Computed values

DFT-HSE06 predicts that hydrogen interstitial (H_i) in amorphous In-La oxide with In:La = 5:1 (mean value over the sites) (remark: a learned potential made the glass; not checked against measurements; some of its traps are shallow in r2SCAN, and may ionise in a larger cell) has an energy as a hydroxyl beside two trapped electrons less that as a hydride (charge -1) of -0.70 eV.